crystal  space group  case  theory  remark  result
Sr2TiRuO6  I4/mmm  -  r2SCAN  -  density of states within about 0.4 eV of the Fermi level 0.216 states/eV per atom; spin polarisation near the Fermi level -97.66 %; largest spin moment on one atom 1.248 μB
ZrPbTe4  Cmc21  at 1.5 GPa  rev-vdW-DF2  -  density of states within about 0.4 eV of the Fermi level 0.232 states/eV per atom
MgCdY6Sn4  P4/mmm  -  PBEsol  -  density of states within about 0.4 eV of the Fermi level 0.801 states/eV per atom
In5Zn  Pmma  -  PBEsol  -  density of states within about 0.4 eV of the Fermi level 0.417 states/eV per atom
RuIrNi4Al2C  P4/mmm  -  r2SCAN  -  density of states within about 0.4 eV of the Fermi level 0.609 states/eV per atom
MgYPd4SnPb  C2/m  at 10 GPa  mBEEF  -  density of states within about 0.4 eV of the Fermi level 0.383 states/eV per atom
TaRuCu3Pt  Cm  Cm order with 42% unlike pairs  PBEsol  -  density of states within about 0.4 eV of the Fermi level 0.709 states/eV per atom; energy relative to the R3m order 0.781 meV/atom
Ti2TaNbNi2Ge10  I4/mmm  -  HSE06  -  density of states within about 0.4 eV of the Fermi level 0.319 states/eV per atom
Ti2Pt3S3Se7  P3m1  at 4 GPa  vdW-DF-cx  -  density of states within about 0.4 eV of the Fermi level 0.321 states/eV per atom
La4IrO7  C2/m  at 8 GPa  MS-B86bl  -  density of states within about 0.4 eV of the Fermi level 0.223 states/eV per atom
Al6BSb7  R3m  -  optB88-vdW  -  density of states within about 0.4 eV of the Fermi level 0.065 states/eV per atom
TcPdO4  P21/c  +3% biaxial strain in the (001) plane  LDA  -  density of states within about 0.4 eV of the Fermi level 0.575 states/eV per atom
NiAu8In5  Amm2  -  r2SCAN  -  density of states within about 0.4 eV of the Fermi level 0.328 states/eV per atom
Rh3CoCu6Al2  Cm  -  HSE03  -  density of states within about 0.4 eV of the Fermi level 0.306 states/eV per atom; spin polarisation near the Fermi level -15.07 %; largest spin moment on one atom 2.396 μB
Ga2AlN2P  P63mc  -3% uniaxial strain along [1-100]  rev-vdW-DF2  -  density of states within about 0.4 eV of the Fermi level 0.070 states/eV per atom; energy relative to the unstrained cell 6.219 meV/atom; uniaxial stress, positive in tension -4.929 GPa
FePt4PdSb  P4/mmm  -  r2SCAN  -  density of states within about 0.4 eV of the Fermi level 0.479 states/eV per atom; largest spin moment on one atom 3.595 μB
Na2MnSnO4  P2/m  spins ferromagnetic  r2SCAN-L  -  density of states within about 0.4 eV of the Fermi level 0.143 states/eV per atom; spin polarisation near the Fermi level 94.42 %; largest spin moment on one atom 4.490 μB
CeAs5  P21/m  at 3 GPa  r2SCAN  -  density of states within about 0.4 eV of the Fermi level 0.695 states/eV per atom; largest spin moment on one atom 0.711 μB
Au3InSb2  Cmcm  +2% uniaxial strain along [100]  WC  -  density of states within about 0.4 eV of the Fermi level 0.376 states/eV per atom
GeIrF6  R-3  -  r2SCAN  -  density of states within about 0.4 eV of the Fermi level 0.296 states/eV per atom
C6H3I2NTe3  P-1  -  optB88-vdW  -  density of states within about 0.4 eV of the Fermi level 0.123 states/eV per atom
Ba3CaSn2O9  P-3m1  -  PBEsol  -  density of states within about 0.4 eV of the Fermi level 0.815 states/eV per atom
Y4GeBiSe2  Imma  -1% biaxial strain in the (001) plane  optPBE-vdW  -  density of states within about 0.4 eV of the Fermi level 0.290 states/eV per atom
NbPt4S6Se4  P3m1  +0.8% uniaxial strain along [11-20]  HSE06  -  density of states within about 0.4 eV of the Fermi level 0.130 states/eV per atom
ZrNbFe2P2  Pmn21  +1.5% shear strain between [001] and [010]  mTASK  doubtful: the average over energy may be far from the value at the Fermi level itself, and can even change the other way  density of states within about 0.4 eV of the Fermi level 0.531 states/eV per atom
Hf3Fe2Ni  I4/mmm  I4/mmm order with 67% unlike pairs  WC  -  density of states within about 0.4 eV of the Fermi level 0.803 states/eV per atom
V9Nb2  C2/m  at 6 GPa  SCAN  -  density of states within about 0.4 eV of the Fermi level 1.503 states/eV per atom
CaLaAuGa  P42/mmc  -  r2SCAN  -  density of states within about 0.4 eV of the Fermi level 0.602 states/eV per atom
Pt6FeCo5  Immm  -  TASK  -  density of states within about 0.4 eV of the Fermi level 0.854 states/eV per atom; spin polarisation near the Fermi level -73.65 %; largest spin moment on one atom 3.471 μB
FeAu  R-3m  no spin  WC  -  density of states within about 0.4 eV of the Fermi level 2.056 states/eV per atom
ZrAuSn  Pnma  -  revTPSS  -  density of states within about 0.4 eV of the Fermi level 0.462 states/eV per atom
Y6As2SbBi3  C2/m  at 4 GPa  PBEsol  -  density of states within about 0.4 eV of the Fermi level 0.188 states/eV per atom